Computed values

* RaAgSeF in Cmme: DFT-r2SCAN high-frequency dielectric constant ε∞ (r2SCAN) 4.63
* NaLi3MoO5 in P-1: DFT-r2SCAN high-frequency dielectric constant ε∞ (r2SCAN) 3.65
* NaGe2N3 in Cmc2_1: DFT-r2SCAN high-frequency dielectric constant ε∞ (r2SCAN) 4.74
* Rb4Sr(O2)3 in P-6: DFT-r2SCAN high-frequency dielectric constant ε∞ (r2SCAN) 2.56
* RbInTe2 in I4/mcm: DFT-r2SCAN high-frequency dielectric constant ε∞ (r2SCAN) 6.16
* BiAs2Te3I3 in P31m: DFT-r2SCAN high-frequency dielectric constant ε∞ (r2SCAN) 12.24
* scheelite-type silver pertechnetate: DFT-r2SCAN high-frequency dielectric constant ε∞ (r2SCAN) 5.12
* sodium cyanate in Pmn2_1: DFT-r2SCAN high-frequency dielectric constant ε∞ (r2SCAN) 2.21
* Mg2AlSbSe5 in P3m1: DFT-r2SCAN high-frequency dielectric constant ε∞ (r2SCAN) 7.88
* Na7(CO3)2F3 in P-6: DFT-r2SCAN high-frequency dielectric constant ε∞ (r2SCAN) 2.04
* LiBaP7 in R3m: DFT-r2SCAN high-frequency dielectric constant ε∞ (r2SCAN) 5.38
* Ni2Zr3S6 in R3: DFT-r2SCAN high-frequency dielectric constant ε∞ (r2SCAN) 17.28